Computed values

At the PBEsol level, monoclinic RhCs4O4 (space group #12) shows a lowest optical phonon at the zone centre (negative if imaginary) of 55.70 cm⁻¹.
At the r2SCAN+D3(BJ)-ATM level, a neutral Cu-on-Ge antisite in CuGeF6 (space group P-1) (32-atom cell, from the pure elements) shows a formation energy of 5.9 eV.
According to r2SCAN, the (1 0 0) facet of monoclinic ordered Cd0.4Zn0.6S0.2Se0.8 (space group #5) (13.7 Å thick layer) has a surface energy of 0.8 J/m².
According to r2SCAN, orthorhombic PdV2Ta6 (space group #71) has a density of states within about 0.4 eV of the Fermi level of 0.948 states/eV per atom and an energy of mixing from Ta8Pd and V8Pd in the I4/mmm structure of 22.50 meV/atom.
At the HSE06 level, Au substituting for Ag (site 2 of 2) in MgAg6Bi (space group P-6m2) (1 in 18) shows a substitution energy of -0.3 eV.
At the PET-MAD-S 1.6 (machine-learned potential) level, tetragonal ZnBeGe2As4 (space group #121) shows an elastic constant C44 of 58.07 GPa, a Poisson's ratio (Hill average) of 0.225, a longitudinal speed of sound in a polycrystal of 5.024 km/s, a transverse speed of sound in a polycrystal of 2.994 km/s and an elastic Debye temperature of 356.4 K.
Experiment gives CuI (F-43m) an ionisation energy of 6 eV (photoemission threshold). At the BLYP level, the (1 1 0) facet of γ-copper(I) iodide (space group #216) (6.3 Å thick layer) shows an ionization potential of 4.7 eV.
At the r2SCAN level, a neutral Co-on-Mn antisite in MnCoP6 (space group C2/m) (32-atom cell) shows a mean outward shift of the defect site's first shell of neighbours of -0.064 Å and a largest shift of a host atom of 0.079 Å.
According to BEEF-vdW, a neutral La monovacancy in trigonal LuLaCs2S4 (space group #164) (32-atom cell, chemical potentials of the pure elements) (remark: doubtful: it includes the strain energy of another functional's geometry) has a formation energy of 9.7 eV.
According to PBEsol, a Co dopant on a Zr site in c-zirconium(IV) nitride (space group #220) (1-in-12 replacement) (remark: doubtful) has a net spin moment of the cell of 0.162 μB and a largest spin moment on one atom of 0.070 μB.
At the r2SCAN level, the (10-10) surface of CaPtSn (space group P-62m) (12.7 Å film) shows a work function of 3.0 eV.
In experiments on bulk AgAlS2 (chalcopyrite, I-42d), the band gap is 3.13 eV. At the HSE06 level, the (1 0 0) facet of orthorhombic silver aluminum sulfide (AgAlS2) (space group #33) (16.4 Å thick layer) shows a theoretical smallest direct gap of 2.867 eV.
According to optPBE-vdW, trigonal Al3Ru6NbTi2 (space group #164) has a density of states within about 0.4 eV of the Fermi level of 0.709 states/eV per atom.
At the r2SCAN level, the (010) surface of Hf3RhCo2 (space group Cmmm) (13.4 Å film) shows a density of states within about 0.2 eV of the Fermi level of 0.819 states/eV per atom.
According to HSE06, a Lu dopant on a Nb site in triclinic Nb2Cu3O8 (space group #2) (1-in-4 replacement) (remark: not the ground state) has a theoretical gap between filled and empty levels of 1.911 eV, a net spin moment of the cell of 4 μB and a largest spin moment on one atom of 0.760 μB.
According to PET-OMat-S (machine-learned potential), a Ga dopant on a Si site in monoclinic Sr2LiSiO4F (space group #11) (1-in-4 replacement) has a substitution energy of 5.5 eV.